{"formula": "Y4Ni3Al", "sg": "Pmm2", "case": "(010) surface, ending in Y2NiAl over Y2Ni2", "xc": "DFT (r2SCAN)", "E_vac − E_F [eV]": 3.56}
{"formula": "γ-TiCu (100)", "sg": "P4/nmm, No. 129", "case": "top layer TiCu, then TiCu", "xc": "DFT (r2SCAN)", "E_vac − E_F [eV]": 3.54}
{"formula": "AgCuNi2F8 (110)", "sg": "Cmmm, No. 65", "case": "top layer 2 F, then AgCu", "xc": "DFT (r2SCAN)", "E_vac − E_F [eV]": 7.57}
{"formula": "Y9Al3O2", "sg": "P-3m1", "case": "(10-11) surface, ending in Y6O2 over Y3Al3", "xc": "DFT (r2SCAN)", "E_vac − E_F [eV]": 3.30}
{"formula": "V9S8 (010)", "sg": "P1, No. 1", "case": "top layer 2 S, then V", "xc": "DFT (r2SCAN)", "E_vac − E_F [eV]": 5.00}
{"formula": "PdBe5 (100)", "sg": "F-43m, No. 216", "case": "top layer half a plane of Be, then 2 Be", "xc": "DFT (r2SCAN)", "E_vac − E_F [eV]": 4.83}
{"formula": "HoCoGa (001)", "sg": "Pnma, No. 62", "case": "top layer Ho, then Ga", "xc": "DFT (r2SCAN)", "E_vac − E_F [eV]": 2.49}
{"formula": "YWN2 (100)", "sg": "Pnma, No. 62", "case": "top layer N, then N", "xc": "DFT (r2SCAN)", "E_vac − E_F [eV]": 4.59}